Computed values

- PtSe2Te2Zr, nanosheet, under an in-plane biaxial strain of +3%: r²SCAN (remark: doubtful) ionization potential 5.29 eV
- ordered MoSe1.5Te0.5, nanosheet: HSE06 (remark: doubtful) ionization potential 5.36 eV
- scandium(III) telluride, nanosheet: LDA ionization potential 5.39 eV
- WSeTe, sheet: MS2 (remark: doubtful) ionization potential 4.75 eV
- S2Sb2SnTe2, nanosheet, under an in-plane biaxial strain of +1%: revPBE (remark: doubtful: the k-points may have missed a band edge, or a crossing of bands) ionization potential 5.10 eV
- SSe5W3, nanosheet, under an in-plane biaxial strain of +2%: PBE (remark: doubtful) ionization potential 5.20 eV
- SnSSe, sheet: WC ionization potential 6.14 eV
- PdSeO3, sheet, +1.5% biaxial strain in its plane: r²SCAN ionization potential 5.65 eV
- BiSbTe3, nanosheet, under an in-plane biaxial strain of +2%: LDA ionization potential 5.42 eV
- AsScSe2Te, nanosheet, with the lattice vectors of ScSbSe2Te: HSEsol (remark: doubtful) ionization potential 5.25 eV
- indium(III) iodide, nanosheet: PBEsol ionization potential 6.08 eV
- ordered W0.5Mo0.5S2, nanosheet: rev-vdW-DF2 ionization potential 5.99 eV
- AsSSbTe2, nanosheet, under an in-plane biaxial strain of -1.5%: HSE06@PBE (remark: doubtful) ionization potential 5.94 eV
- molybdenum disulphide, nanosheet, under an in-plane biaxial strain of -1.2%: HSE06@PBE ionization potential 5.99 eV
- InSSbTe2, nanosheet, with the lattice vectors of BiSbSTe2: PBE+SOC (remark: doubtful) ionization potential 5.45 eV
- GeSe, sheet, on the lattice of GeS: LDA ionization potential 3.79 eV
- Bi2S3, sheet, -1% biaxial strain in its plane: PBEsol ionization potential 5.84 eV
- InGaSe3, sheet: LDA (remark: doubtful) ionization potential 6.22 eV
- GaIn5S6, nanosheet: PBEsol (remark: doubtful) ionization potential 6.27 eV
- germanium monosulfide, nanosheet, under an in-plane biaxial strain of +2%: rVV10 ionization potential 5.27 eV
- GeSc2Te4, nanosheet: PBEsol ionization potential 5.29 eV
- PbS6TaV, nanosheet: r²SCAN ionization potential 6.23 eV
- tungsten disulphide, nanosheet: HSE06 ionization potential 6.08 eV
- Ge5S4Se4Sn3, nanosheet: LDA (remark: doubtful) ionization potential 4.74 eV
- MoSSe, sheet, +1% biaxial strain in its plane: vdW-DF-cx (remark: doubtful) ionization potential 5.32 eV
- Ga2SeS, sheet: revPBE+D3(BJ) (remark: doubtful) ionization potential 6.08 eV
- ZnLu2S4, sheet: PW91 (remark: doubtful: the smearing may have much effect on the result) ionization potential 6.39 eV
- rubidium fluoride, nanosheet: PBEsol ionization potential 5.61 eV
- SSeTi, nanosheet, with the lattice vectors of SnSSe: PBEsol ionization potential 6.05 eV
- ZrSeTe, sheet: HSE06 ionization potential 6.30 eV
- BiI6Sb, nanosheet, uniaxially strained by +2% along a shortest lattice vector, transverse dimensions unchanged: LDA ionization potential 6.20 eV
- Bi3InSe3Te3, nanosheet: r²SCAN (remark: doubtful) ionization potential 5.87 eV